{"compound": "orthorhombic cesium manganese hafnium selenide Cs2MnHfSe4", "space_group": "Fddd, No. 70", "method": "r2SCAN+rVV10", "maximum integrated spin magnetization within an atomic sphere [μ_B]": 4.22}
{"compound": "monoclinic actinium iron indium oxide Ac2FeInO6", "space_group": "C2/m, No. 12", "method": "r2SCAN+U", "maximum integrated spin magnetization within an atomic sphere [μ_B]": 4.00}
{"compound": "tetragonal lithium americium oxide Li3AmO4", "space_group": "I4/mmm, No. 139", "method": "r2SCAN", "maximum integrated spin magnetization within an atomic sphere [μ_B]": 3.73}
{"compound": "triclinic MnPS4", "space_group": "P-1, No. 2", "method": "r2SCAN+rVV10", "maximum integrated spin magnetization within an atomic sphere [μ_B]": 3.60}
{"compound": "GdCu5", "space_group": "F-43m", "method": "r2SCAN", "maximum integrated spin magnetization within an atomic sphere [μ_B]": 7.07}
{"compound": "orthorhombic Ta2Nb5Fe intermetallic", "space_group": "Pbam, No. 55", "method": "r2SCAN", "maximum integrated spin magnetization within an atomic sphere [μ_B]": 2.02, "average spin splitting in the highest 1 eV of occupied states [eV]": 0.023, "avg. spin splitting (CBM to CBM + 1 eV) [eV]": 0.028, "min E(other magnetic orders) − min E(altermagnetic orders) [meV per magnetic atom]": 3.3}
{"compound": "Ba2AlRuO6", "space_group": "R-3m", "method": "r2SCAN", "maximum integrated spin magnetization within an atomic sphere [μ_B]": 1.48}
{"compound": "monoclinic chromium vanadium telluride Cr2VTe6", "space_group": "C2/m, No. 12", "method": "r2SCAN+rVV10", "maximum integrated spin magnetization within an atomic sphere [μ_B]": 2.99}
{"compound": "VCrRh2", "space_group": "P4/mmm", "method": "r2SCAN", "maximum integrated spin magnetization within an atomic sphere [μ_B]": 2.76}
{"compound": "monoclinic copper molybdenum oxide CuMoO4", "space_group": "P2/c, No. 13", "method": "r2SCAN+U", "maximum integrated spin magnetization within an atomic sphere [μ_B]": 0.73}
{"compound": "cubic indium titanium sulfide InTi4S8", "space_group": "F-43m, No. 216", "method": "r2SCAN", "maximum integrated spin magnetization within an atomic sphere [μ_B]": 0.52, "min E(other magnetic orders) − min E(altermagnetic orders) [meV per magnetic atom]": -53}
{"compound": "orthorhombic rubidium lithium manganese bromide Rb2LiMnBr5", "space_group": "Cmc21, No. 36", "method": "r2SCAN+U+rVV10", "maximum integrated spin magnetization within an atomic sphere [μ_B]": 4.53, "min E(other magnetic orders) − min E(altermagnetic orders) [meV per magnetic atom]": -1.1}
{"compound": "triclinic calcium palladium vanadium oxide CaPdVO5", "space_group": "P-1, No. 2", "method": "r2SCAN", "maximum integrated spin magnetization within an atomic sphere [μ_B]": 0.64}
{"compound": "tetragonal magnesium rhodium iridium boride Mg2RhIr5B2", "space_group": "P4/mbm, No. 127", "method": "r2SCAN", "maximum integrated spin magnetization within an atomic sphere [μ_B]": 0.57, "average spin splitting in the highest 1 eV of occupied states [eV]": 0.007, "avg. spin splitting (CBM to CBM + 1 eV) [eV]": 0.015, "maximum spin polarisation of the current [%]": 0.0, "min E(other magnetic orders) − min E(altermagnetic orders) [meV per magnetic atom]": 0.8}
{"compound": "Ta2Mn3Fe", "space_group": "R-3m", "method": "r2SCAN", "maximum integrated spin magnetization within an atomic sphere [μ_B]": 2.29}
{"compound": "CaMn2AsN", "space_group": "Cmcm", "method": "r2SCAN", "maximum integrated spin magnetization within an atomic sphere [μ_B]": 3.11, "min E(other magnetic orders) − min E(altermagnetic orders) [meV per magnetic atom]": -279}
{"compound": "monoclinic V3CrAl intermetallic", "space_group": "C2/m, No. 12", "method": "r2SCAN", "maximum integrated spin magnetization within an atomic sphere [μ_B]": 2.06}
{"compound": "monoclinic gallium titanium iodide Ga2TiI8", "space_group": "C2/m, No. 12", "method": "r2SCAN+U+rVV10", "maximum integrated spin magnetization within an atomic sphere [μ_B]": 1.66}
{"compound": "monoclinic lithium calcium plutonium oxide LiCaPuO5", "space_group": "C2/c, No. 15", "method": "r2SCAN+U", "maximum integrated spin magnetization within an atomic sphere [μ_B]": 1.11, "average spin splitting in the highest 1 eV of occupied states [eV]": 0.031, "avg. spin splitting (CBM to CBM + 1 eV) [eV]": 0.011, "min E(other magnetic orders) − min E(altermagnetic orders) [meV per magnetic atom]": -0.2}
{"compound": "tetragonal CaLa4Mg intermetallic", "space_group": "P4/mmm, No. 123", "method": "r2SCAN", "maximum integrated spin magnetization within an atomic sphere [μ_B]": 0.07}
{"compound": "monoclinic Fe(NH3)2C2O4", "space_group": "C2/c, No. 15", "method": "r2SCAN+U+rVV10", "maximum integrated spin magnetization within an atomic sphere [μ_B]": 3.50}
{"compound": "γII-Li2FeSiO4", "method": "r2SCAN+U", "maximum integrated spin magnetization within an atomic sphere [μ_B]": 3.33, "min E(other magnetic orders) − min E(altermagnetic orders) [meV per magnetic atom]": -6.3}
{"compound": "Tl3Ba2UTe6", "space_group": "C2/m", "method": "r2SCAN+rVV10", "maximum integrated spin magnetization within an atomic sphere [μ_B]": 1.75}
{"compound": "trigonal calcium actinium plutonium oxide CaAcPuO6", "space_group": "P-31c, No. 163", "method": "r2SCAN+U", "maximum integrated spin magnetization within an atomic sphere [μ_B]": 1.25}